Q: What does r2SCAN+rVV10 give for Mo(211) + 1.0 N/nm² (adsorbed on the bare surface) (cell area 0.97 nm²) (remark: from a provisional projection; r2SCAN+rVV10's magnetism here may be an artefact)?
A: The mean ICOHP of the intact back bonds to Mo before the modification (surface Mo bonded to 1 N of the added atoms) is -2.40 eV and the mean ICOHP of the intact back bonds to Mo after the modification (surface Mo bonded to 1 N of the added atoms) is -2.03 eV.